| Formula | System | Theory | Remark | Reaction barrier from the adsorbed state [eV] | Saddle-point energy relative to the isolated reactants [eV] |
|---|---|---|---|---|---|
| a-HfO$_{2}$ slab with 6.7 surface OH per nm² | reaction O-H* + LaCp3 → O-La(C5H5)2* + CpH (LaCp3 = tris(cyclopentadienyl)lanthanum), surface cell area 1.19 nm² | HSE06-D3(BJ)//r²SCAN+rVV10 | r2SCAN+rVV10 missed its lab check on barriers; one patch of a glass that a learned potential made | 0.51 | -1.34 |